{"formula": "Ga2Ni6Tm3", "sg": "Im-3m", "xc": "r2SCAN", "unscreened intraband plasma energy [eV]": 2.29, "energy of the lowest-lying plasmon [eV]": 14.78, "negative of the ratio of the real to the imaginary part of the permittivity at 633 nm": 0.50, "solar absorptance at zero transmittance [%]": 38, "light transmittance τ_v of a 10 nm layer [%]": 21, "mean imaginary dielectric constant ε₂ due to interband transitions at wavelengths of 800 to 2500 nm": 47}
{"formula": "LaAu2In2", "sg": "P4/nmm", "xc": "r2SCAN", "unscreened intraband plasma energy [eV]": 4.88, "lowest principal unscreened plasma frequency [eV]": 4.44, "energy of the lowest-lying plasmon [eV]": 10.41, "negative of the ratio of the real to the imaginary part of the permittivity at 633 nm": 0.53, "solar absorptance at zero transmittance [%]": 39, "light transmittance τ_v of a 10 nm layer [%]": 36}